First-principles data

| formula | symmetry | system | theory | remark | result |
|---|---|---|---|---|---|
| SnSiC4N8 | P-43m | - | r2SCAN | doubtful: two programs disagree under PBEsol | formation energy per atom 0.01 eV per atom |
| PtAgF6 | R-3 | at 4 GPa | vdW-DF-C09 | doubtful: a missing or small moment may come from starting with too little spin, or none | density of states within about 0.2 eV of the Fermi energy 0.901 states/eV per atom |
| HfZrVS6 | P3m1 | - | rev-vdW-DF2 | - | formation energy per atom -1.43 eV per atom |
| TiMoCo6 | Fm-3m | - | LDA | - | density of states within about 0.2 eV of the Fermi energy 0.956 states/eV per atom |
| Ga2VO4 | Imma | - | CHGNet 0.3.0 (machine-learned potential) | - | atomic volume 11.1 A^3/atom |
| SnInCuTeSe3 | P1 | uniaxial [010] strain of +2.4%, laterally clamped | HSE06 | - | calculated energy gap 1.26 eV |
| YScTl2Se4 | P2/m | - | WC | - | hole effective mass mh* harmonically averaged over directions 0.229 mₑ |
| MgMnFe2N | P4/mmm | - | LDA+SOC | - | density of states within about 0.2 eV of the Fermi energy 0.969 states/eV per atom; largest atomic spin magnetic moment 1.402 μB; largest orbital moment magnitude on any atom 0.037 μB |